Simulation summary

With PET-OMat-S (machine-learned potential), we obtain for Ni₅Al₃ (No. 65) (-1% biaxial strain in the (001) plane) a V/N of 11.5 Å^3/atom. Calculations on ThInTe (No. 129) with r2SCAN yield an elastic tensor component C33 of 91.09 GPa, an elastic tensor component C44 of 38.07 GPa, a ν_H of 0.283, a v_L (polycrystal) of 3.670 km/s, a transverse sound velocity v_t of the polycrystalline aggregate of 2.021 km/s and a Debye characteristic temperature from elastic data of 216.2 K. Calculations on Ni2OSCl2 (Pmm2) with rev-vdW-DF2 yield a D(E) averaged from about 0.2 eV below to about 0.2 eV above E_F of 0.464 states/eV per atom, an electron spin polarization in an energy window around E_F of 30.15 % and a highest spin moment of any atom of 0.351 Bohr magnetons. With PBE, we obtain for a two-dimensional structure of VSnS₄ (on the lattice of VSnSe4) (remark: doubtful) an electron spin polarization in an energy window around E_F of 68.71 % and a highest spin moment of any atom of 0.771 Bohr magnetons. Calculations on 19H-SiC (No. 156) (+1.2% biaxial strain in the (0001) plane) with PBE yield an effective mass of electrons of 0.40 m_0. Experiment gives unstrained SiC (6H, P63mc) an electron mass of 0.61 m_e. Calculations on Nb with PBE yield a bulk elastic modulus of 170 GPa. Experimentally, it has a bulk modulus of 170.2 GPa (298 K, isothermal). Calculations on HfTi₃Si₄ (No. 26) with r2SCAN yield an enthalpy of formation of -0.80 eV/atom. With PBE+D3(BJ), we obtain for B8N6PAs (Pmm2) a V/N of 10.6 Å^3/atom.